ordered Hf<sub>0.5</sub>Zr<sub>0.5</sub>SeTe (space group No. 164), 2 + 2 superlattice | rev-vdW-DF2 | density of states within about 0.4 eV of the Fermi level 0.273 states/eV per atom
Ti<sub>4</sub>SnSb (space group No. 187), 1 + 1 superlattice | r2SCAN-L | density of states within about 0.4 eV of the Fermi level 1.047 states/eV per atom